In experiments on TiSi2 (Fddd), the work function is 3.95 eV. With r2SCAN, we obtain for the (001) face of C49 TiSi₂ (No. 63) (thickness t = 7.1 Å) a work function of 4.51 eV.

Calculations on the (112̄0) face of wurtzite AlAs (No. 186) (thickness t = 10.0 Å) with RPBE+D3 (remark: doubtful: it includes the strain energy of another functional's geometry) yield a surface energy of 0.81 J/m2.

With SevenNet-0 (machine-learned potential), we obtain for rhombohedral K₂ZnS₂O₆ (No. 166) a shear modulus (Hill average) of 23.14 GPa, a Young's modulus (Hill average) of 60.16 GPa, an elastic constant C11 of 114.8 GPa, an elastic constant C12 of 52.14 GPa, an elastic constant C13 of 22.76 GPa and an elastic constant C33 of 60.93 GPa.

With r2SCAN, we obtain for monoclinic Sn₃Si₁₅Ge₁₆Sb₂ (No. 8) (middle pair) (remark: doubtful: it includes the strain energy of another functional's geometry) an interaction energy of the pair (negative for attraction) of -0.028 eV.

Experiment gives Co (Fm-3m) a mean surface energy of 2.282 J/m² (high temperature, near melting point). Calculations on the (111) face of face-centered cubic Co (thickness t = 6.1 Å) with SevenNet-l3i5 (machine-learned potential) yield a surface energy of 2.14 J/m2.

With SevenNet-0 (machine-learned potential), we obtain for trigonal PtNiCuAl₂ (No. 156) a lowest optical phonon at the zone centre (negative if imaginary) of 83.75 cm⁻¹.

With PBEsol, we obtain for the (110) face of tetragonal Hf₂Au (No. 139) (thickness t = 6.8 Å) a work function of 3.92 eV.

With r2SCAN, we obtain for Zn substituting for Na in nitratine (NaNO3) (R-3c) (1 in 8) a net spin moment of the cell of 0.999 μB and a largest spin moment on one atom of 0.084 μB.